Task: estimate the r²SCAN result for neutral Zn_La in La₂RuZn₃ [No. 166] (cell size N_atoms = 24).
Answer: electronic density of states near the Fermi level (within about 0.4 eV) 0.628 states/eV per atom

Task: estimate the r²SCAN result for Cl_S (5-fold site) in LaAuS₂ [No. 57] (substitution level 1/16).
Answer: substitution energy 0.4 eV

Q: What does HISS+SOC give for a (11-20)-oriented BaSrF₂ surface [No. 166] (4.4 Å thick) (remark: doubtful: it includes the strain energy of another functional's geometry)?
A: The surface energy per unit area is 0.3 J m⁻².

Q: What does HSE06 give for a (100)-oriented Co₂Cu₅ surface [No. 12] (4.1 Å thick) (remark: doubtful: it includes the strain energy of another functional's geometry)?
A: The surface energy per unit area is 1.5 J m⁻².

Task: estimate the PBEsol result for neutral P_Ga (site 4 of 4) in Ga₆N₅P [No. 146] (cell size N_atoms = 24).
Answer: calculated highest occupied to lowest unoccupied eigenvalue gap 0.440 eV

Q: What does SevenNet-0 (machine-learned potential) give for a (10-10)-oriented Ca₃Pd₂In₃Ge surface [No. 189] (13.1 Å thick)?
A: The surface energy per unit area is 0.6 J m⁻².

Q: What does HSE06 give for orthorhombic perovskite ScAlO₃?
A: The formation energy from the elements is -3.4 eV/atom.

Task: estimate the v2-sregTM result for neutral In_P (site 2 of 2) in In₂PSb [No. 164] (cell size N_atoms = 36).
Answer: electronic density of states near the Fermi level (within about 0.4 eV) 0.441 states/eV per atom